single SnSe sheet adopting the SnS crystal structure, structure relaxed starting from a polar configuration / HSE06 on r²SCAN+rVV10 geometries (remark: not checked against measurements) / in-plane 2D polarization: 303 pC/m / effective charge of a metal atom over its polar displacement: 4.9 e
single GeS sheet adopting the SnS crystal structure, uniaxial strain ε = -2% (zigzag), other in-plane axis fixed, optimized from a polar initial guess / HSE06 on r²SCAN+rVV10 geometries (remark: not checked against measurements) / in-plane 2D polarization: 566 pC/m / effective charge of a metal atom over its polar displacement: 4.1 e
an SnS-type monolayer of GeSe, at +2% strain along the zigzag axis with the other axis held, relaxed from a polar start / HSE06 on r²SCAN+rVV10 geometries (remark: not checked against measurements) / in-plane 2D polarization: 469 pC/m / effective charge of a metal atom over its polar displacement: 4.4 e
ML SnS (SnS structure), relaxed from an initially polar configuration at a biaxial strain of +4% / HSE06 on r²SCAN+rVV10 geometries (remark: not checked against measurements) / in-plane 2D polarization: 362 pC/m / effective charge of a metal atom over its polar displacement: 3.8 e
single SnTe sheet adopting the SnS crystal structure, relaxed from an initially polar configuration at a biaxial strain of +2% / HSE06 on r²SCAN+rVV10 geometries (remark: not checked against measurements) / in-plane 2D polarization: 260 pC/m / effective charge of a metal atom over its polar displacement: 5.6 e